| Compound | Case | Theory | Remark | Result |
|---|---|---|---|---|
| gas-phase reaction Ta(NtBu)(NMe2)3 + H2O → Ta(NtBu)(NMe2)2(OH) + HNMe2 | - | PBE0-D3(BJ) | not checked against measurements; the reactants first form a complex; the barrier from the reactants' complex may be much higher | one-step barrier height in enthalpy at 298 K with respect to the free reactants -11.8 kJ/mol; ΔS‡ (298 K, 1 bar), one step, relative to separated reactants -155 J/(mol K) |
| the gas-phase reaction Hf(N(CH3)2)3Cp + HOSiH2OSiH2OH → Hf(OSiH2OSiH2OH)(N(CH3)2)3 + CpH | path: proton relay through the neighboring OH; second reactant: a molecular model of a pair of neighbouring silanols; surface modeled: silica | ωB97M-V//ωB97X-D3(BJ) | not checked against measurements; the direct proton transfer may be lower | activation enthalpy at 298 K relative to the separated reactants on the singlet surface 80.5 kJ/mol |